Computed values

| Crystal | Case | Functional | Remark | Result |
|---|---|---|---|---|
| In-Ga-O in the amorphous phase (In:Ga at. ratio 2:1) | In atom (bonded to 6 O at 2.11 to 2.39 Å), defect-free, melt-quenched sample 5 | LAK on r2SCAN geometries | such values missed their lab check, which had only other elements; a learned potential made the glass | nuclear quadrupole interaction constant C_Q(¹¹⁵In) -159 MHz |
| amorphous In-Ga-Zn oxide (In:Ga:Zn = 2:3:1) | In atom (bonded to 5 O; 2.47 Å from the defect) at an O vacancy (charge 0; the missing O was bonded to 2 Ga and 1 Zn; nearest metals Ga at 1.5 Å, Zn at 1.8 Å, In at 2.5 Å, Ga at 3.0 Å and Zn at 3.2 Å) | HSE06 on r2SCAN geometries | such values missed their lab check, which had only other elements; a learned potential made the glass; the sign means little, as η is near 1 | nuclear quadrupole interaction constant C_Q(¹¹⁵In) -328 MHz |
| amorphous In-Ga-Zn-O (In:Ga:Zn = 3:2:1) | In atom (bonded to 5 O; to 6 O without the defect; 2.58 Å from the defect) at an O vacancy with two H 2.1 and 4.1 Å away (charge +2; as one H on metal and a hydroxyl; the missing O was bonded to 1 In and 2 Ga; the metals nearest to the vacant site are Ga at 2.4 Å, In at 2.5 Å, Ga at 2.6 Å, In at 3.2 Å and In at 3.3 Å) | r²SCAN | such values missed their lab check, which had only other elements; a learned potential made the glass | nuclear quadrupole interaction constant C_Q(¹¹⁵In) -154 MHz; asymmetry parameter η of the electric field gradient tensor 0.78 |
| amorphous In-Ga-Zn oxide (In:Ga:Zn = 10:1:1) | In atom (bonded to 6 O; 3.90 Å from the defect) at an O vacancy (charge 0; the missing O was bonded to 2 In and 1 Ga; nearest metals Ga at 1.5 Å, In at 1.6 Å, In at 2.3 Å, In at 3.2 Å and In at 3.5 Å) | r²SCAN | such values missed their lab check, which had only other elements; a learned potential made the glass | nuclear quadrupole interaction constant C_Q(¹¹⁵In) -169 MHz; asymmetry parameter η of the electric field gradient tensor 0.86 |